amorphous form of InGaZnO₄, Zn atom (bonded to 4 O; 2.71 Å from the defect) at an O vacancy (charge 0; the missing O was bonded to 1 Ga and 2 Zn; nearest metals Zn at 1.6 Å, Ga at 1.7 Å, Zn at 1.8 Å, Zn at 2.7 Å and Zn at 3.3 Å)
functional: r²SCAN
remark: not checked against measurements; a learned potential made the glass; with the core hole its sign may differ
Zn 1s BE shift (initial state only) vs. mean Zn BE of the defect-free film: 0.12 eV
initial-state ΔBE(Zn 1s) vs. the same atom without the defect: 0.19 eV